First-principles data

[HSE06 on r2SCAN geometries] low-density amorphous InGaZnO₄ (5.53 g/cm³), Ga atom (neighbours O at 1.88, 1.90, 1.93 and 1.99 Å; H at 1.67 Å; nearest metal Zn at 2.93 Å; 1.67 Å from the defect) at interstitial H (charge -1; as H on metal; nearest metals Ga at 1.7 Å, Ga at 2.0 Å, Zn at 2.9 Å, Ga at 2.9 Å and Ga at 3.4 Å) (remark: such values missed their lab check; a learned potential made the glass; usually not the lowest form at this charge; includes a lasting rearrangement of the glass; the sign means little, as η is near 1): nuclear quadrupole coupling constant C_Q of ⁷¹Ga = 13.0 MHz, η (EFG) = 0.88